Simulation summary

Compound; Case; Method; Ionization potential [eV]
Hf6S10TeSe; two-dimensional structure; HSE06; 6.18